Calculated properties

hydroxylated hexagonal La2O3(0001), with 10.0 OH per nm², O atom (in C5H7O2; bonded to C, and to 2 La of the surface) of reacted acetylacetone (enol) (split into C5H7O2 (on La) and H (on O)), coverage 0.83 per nm²
functional: r2SCAN on r2SCAN+rVV10 geometries
remark: one of several forms of this termination; the surface is metastable, as it has a lower form; other products may be lower; a little less sure, as it converged slowly
O Bader charge (core-hole state, incl. hole charge): -0.75 e
increase in the adsorbate's Bader electron population with the core hole (an overestimate of the charge transfer): 0.15

zinc-blende ZnSe (space group F-43m), Li on Zn's site next to interstitial H, charge 0, C3v symmetry, local vibrational mode: the 2nd highest of 3, 2-fold degenerate
functional: RPBE at r2SCAN's lattice
remark: the cell may be too small
harmonic mode frequency ω (64-site supercell, Brillouin zone sampled at one point): 452 1/cm

gaseous Co(acac)(C2H4), name: (acetylacetonato)(ethylene)cobalt
functional: ωB97M-V without VV10//ωB97X-D3(BJ)
remark: not checked against measurements
orientationally averaged static electronic polarizability: 18.7 Å^3

amorphous phase of In-Ga-Zn-O with 2:1:3 cation stoichiometry, O atom (neighbours In at 2.04 Å (which has 4 O), In at 2.13 Å (5 O), In at 2.18 Å (6 O)), quenched sample no. 3, free of defects, convolved with a 1 eV broadening function, energies calibrated on the observed peak of ZnO
functional: r2SCAN with a full core hole
remark: such values missed their lab check; a learned potential made the glass
oxygen K-edge XAS onset (0.25 Mb cross-section threshold): 530.87 eV
normalized first moment of the O K-edge XAS spectrum over 528–548 eV: 538.00 eV
1st peak energy in O K-XANES (of 3 peaks): 532.1 eV
O K-edge XAS peak position (peak 2 of 3): 534.6 eV
oxygen K-edge NEXAFS peak position (3rd peak out of 3): 537.9 eV

RuAl/Zn$_{0.67}$Mg$_{0.33}$O/RuAl stack in short circuit ((0001)-oriented wurtzite film, Al-terminated (001) electrodes), single-domain ordered alloy film of 8 cation planes, less abundant cation in zigzag chains, atomically sharp contacts to CsCl-type RuAl strained to the film
functional: r2SCAN+rVV10
remark: not checked against measurements; the electrode is strained by up to 5.9%; sensitive to the k-mesh; carriers spilled into the film in r2SCAN+rVV10, so barriers and fields reflect a pinned band edge, not the interface
electric flux density at the center of the film: 81.2 μC/cm²

surface reaction CO(ad) → C(ad) + O(ad) on Mo(110) with coadsorbed fluorine at 10.7 atoms/nm², slab area 1.12 × 10⁻¹⁴ cm² per cell
functional: RPBE//rev-vdW-DF2
remark: the layer rearranges into a higher form than its reference, and a lower one may exist; the layer has a lower arrangement that the search missed
transition-state energy relative to the adsorbed reactant: 1.64 eV

SiC (space group F-43m), Sc on Si's site at the Si core of the 90° Shockley partial, Burgers vector 1/6⟨112⟩, line along ⟨110⟩, glide plane (111), core structure: glide set, with the double-period reconstruction, one defect per 12.3 Å of line
functional: r2SCAN meta-GGA
remark: this method missed its lab check in Si
segregation energy from the bulk (charge state -1) to the dislocation core (charge state +1), Fermi level at mid-gap, sign chosen so that positive means attraction: 2.34 eV
binding energy to the dislocation in charge state 0 (positive = attractive): 2.65 eV
binding energy to the dislocation in charge state -1 (positive = attractive): 1.46 eV

the second transition state in the aqueous cleavage of the Hf-O bond of Hf(OH)3-OZr(OH)3 (a cluster model of doped or mixed HfO2) by HF with H3O⁺, 3 further explicit waters, etchant at 1 mol/L, its parts already together, a path on which the metal first binds the new group; at this point: 2 H transfers
functional: B3LYP-D4/C-PCM
abs(ν$_{imag}$): 688 1/cm

W(s) (space group Im-3m), etch reaction W(s) + 4 CO(g) → W(CO)4(g)
functional: rev-vdW-DF2//r2SCAN+rVV10
remark: not checked against measurements
total reaction energy per atom removed: -0.83 eV

ALD surface step Ir(CH$_2$CHCH$_2$)$_3$* + H* → Ir(CH$_2$CHCH$_2$)$_2$* + CH$_3$CHCH$_2$* on Ir(211) with 5.5 nm⁻² of preadsorbed H, slab area 1.82 × 10⁻¹⁴ cm² per cell
functional: optB88-vdW//rev-vdW-DF2
remark: the same calculation in rev-vdW-DF2 missed its lab check on clean surfaces' barriers; only an estimate, as no saddle converged; the clean surface's cell may differ in width; the clean surface's value is doubtful
E$_{TS}$(covered) − E$_{TS}$(clean), both relative to the gas phase: 1.80 eV

C (space group Fd-3m), Zr on C's site, net spin 0 μB at charge 0 and 1 μB at charge -1
functional: HSE06 hybrid DFT
remark: such values missed their lab check
lattice relaxation energy in charge state 0, starting from the relaxed structure of charge state -1: 0.15 eV
Huang–Rhys factor for lattice relaxation after the charge-state change -1 → 0, evaluated in charge state 0: 5.5
accepting-mode phonon energy ħΩ for charge state 0, along the 0/-1 configuration coordinate: 28 meV
lattice relaxation energy in charge state -1, starting from the relaxed structure of charge state 0: 0.62 eV
Huang–Rhys factor for lattice relaxation after the charge-state change 0 → -1, evaluated in charge state -1: 28
accepting-mode phonon energy ħΩ for charge state -1, along the 0/-1 configuration coordinate: 23 meV

gaseous SnCl2(OMe2), name: dichloro(dimethyl ether)tin
functional: G0W0@ωB97X-D3(BJ)//ωB97X-D3(BJ)
remark: not checked against measurements
electron binding energy of occupied level 2, numbered downward from the highest with degenerate levels taken together: 10.7 eV
electron binding energy of occupied level 3, numbered downward from the highest with degenerate levels taken together: 10.9 eV
electron binding energy of occupied level 4, numbered downward from the highest with degenerate levels taken together: 11.2 eV
electron binding energy of occupied level 5, numbered downward from the highest with degenerate levels taken together: 11.5 eV
electron binding energy of occupied level 6, numbered downward from the highest with degenerate levels taken together: 11.9 eV
electron binding energy of occupied level 7, numbered downward from the highest with degenerate levels taken together: 12.3 eV

gaseous PdCl2(cod), name: dichloro(1,5-cyclooctadiene)palladium
functional: G0W0@ωB97X-D3(BJ)//ωB97X-D3(BJ)
remark: not checked against measurements
electron binding energy of occupied level 25, numbered downward from the highest with degenerate levels taken together: 23.0 eV
electron binding energy of occupied level 26, numbered downward from the highest with degenerate levels taken together: 23.3 eV
electron binding energy of occupied level 27, numbered downward from the highest with degenerate levels taken together: 25.7 eV
electron binding energy of occupied level 28, numbered downward from the highest with degenerate levels taken together: 27.2 eV

wurtzite GaN (space group P63mc), La on Ga's site, charge +1, 1 unpaired electron
functional: HSE06 hybrid DFT
remark: rough, as its electronic state depends on the k-points
on-site force constant of La along the softest direction: 14.5 eV/Å²
La self-force constant in the principal direction of intermediate stiffness: 15.3 eV/Å²
on-site IFC of La (stiffest axis): 17.7 eV/Å²

clean InAs(001)-β2(2×4), reaction Ga(C2H5)3(g) → Ga(C2H5)2* + C2H5* (dissociative adsorption; Ga(C2H5)2 goes to the As atom and C2H5 to the In atom) at a threefold atom at the trench's edge and the dimer atom that it bears (bare In and bare As), slab model with a 2.96 nm² lateral cell
functional: r2SCAN+rVV10
remark: this method missed its lab check on barriers
E$_a$ (relative to the adsorbed state): 0.01 eV
transition-state energy relative to the separated reactants: -1.03 eV
reverse barrier height E$_b$,rev: 0.37 eV
overall barrier height, largest energy difference between any state and a later, higher one: 0.01 eV

cluster of 4 Nb atoms on the clean β-Si$_3$N$_4$(0001) surface, lowest-energy isomer identified, without surface reaction
functional: GGA-PBEsol
remark: the same calculation in r2SCAN+rVV10 missed its lab check; an atom lies within the surface; rests on an intact structure that is metastable against reacting with the surface; the surface is metastable, as it has a lower form
average adatom–adatom binding energy per atom of the cluster, isolated-adatom reference (positive = attractive): -0.14 eV
adatom detachment energy (one atom, final state an isolated adatom): 0.65 eV